First-principles data

We ran PBEsol on CoAu3 [Pm-3m] (remark: not the ground state) and found that its E_f is 0.25 eV per atom.
When Y3AlN4 [P-43m] is calculated with PBEsol, the E_f is -1.41 eV per atom.
We ran LDA on wurtzite CdO [P63mc] (remark: doubtful: it includes the strain energy of another functional's geometry) and found that its E_f is -1.20 eV per atom. As measured, CdO (Fm-3m) has a formation enthalpy of -254.6 kJ/mol (298 K).
When Pd6NiPtGe4Si4 [Cm] is calculated with PBE (remark: doubtful: it includes the strain energy of another functional's geometry), the E_f is -0.46 eV per atom.
We ran PBE on La3Y3Nb2O14 [Pm] (remark: doubtful: it includes the strain energy of another functional's geometry) and found that its E_f is -3.31 eV per atom.
We ran SCAN on CsVBr3 [P63/mmc] (remark: not the ground state; doubtful: it includes the strain energy of another functional's geometry) and found that its E_f is -1.75 eV per atom.
When MgScGaO4 [R3m] is calculated with PBEsol, the E_f is -2.79 eV per atom.
When a sheet of HgPBr [Cm] (1 layer) is calculated with LDA (remark: doubtful: it includes the strain energy of another functional's geometry), the E_f is 0.00 eV per atom.
When AuCuSn2 [P-3m1] is calculated with PBEsol, the E_f is -0.16 eV per atom.
We ran LDA on a 2D slab of TlInI2 and found that its E_f is -0.69 eV per atom.
We ran r2SCAN+rVV10 on Y2Sc2AlInN6 [Cm] (remark: doubtful: it includes the strain energy of another functional's geometry) and found that its E_f is -1.59 eV per atom.
We ran r2SCAN+rVV10 on a 2D slab of tantalum disulfide (TaS2) [R-3m] (number of layers: 1) and found that its E_f is -1.17 eV per atom.